{"compound": "tetragonal BaPd4Si4", "space_group": "I4/m", "method": "r²SCAN", "average Bader volume of Ba [Å^3]": 26.5, "average Bader volume of Pd [Å^3]": 21.0, "average Bader volume of Si [Å^3]": 13.6}
{"compound": "rhombohedral IrO6RuSr2", "space_group": "R-3", "method": "r²SCAN", "average Bader volume of Sr [Å^3]": 15.2, "average Bader volume of Ru [Å^3]": 10.2, "average Bader volume of Ir [Å^3]": 12.3, "average Bader volume of O [Å^3]": 11.5}